Simulation summary

With HSE06, we obtain for the Sc_Al–Zr_Al complex in wurtzite AlN (charge -1, spin 1, about Cs symmetry, nucleus: N with 3 Al at 1.87 to 1.89 Å, 1 Sc at 2.13 Å and 1 Zr at 2.71 Å, 2.71 Å from the atom with the most spin) a smallest-magnitude principal value of the ¹⁴N hyperfine tensor of 0.17 MHz, a principal component of A(¹⁴N) with the second-largest magnitude of -1.36 MHz, a principal ¹⁴N hyperfine coupling constant of largest magnitude of -2.13 MHz and a core-polarization correction to the ¹⁴N Fermi-contact hyperfine coupling of -0.16 MHz.

With HSE06, we obtain for the Si_Ga–N_i complex in wurtzite GaN (P6_3mc) (charge +1, spin 1/2, about Cs symmetry, nucleus: N with 1 N at 1.35 Å, 1 Si at 1.69 Å and 1 Ga at 1.94 Å, part of the defect, 1.35 Å from the atom with the most spin) a smallest-magnitude principal value of the ¹⁴N hyperfine tensor of -4.15 MHz, a principal component of A(¹⁴N) with the second-largest magnitude of -4.20 MHz, a principal ¹⁴N hyperfine coupling constant of largest magnitude of 23.6 MHz and a core-polarization correction to the ¹⁴N Fermi-contact hyperfine coupling of -8.10 MHz.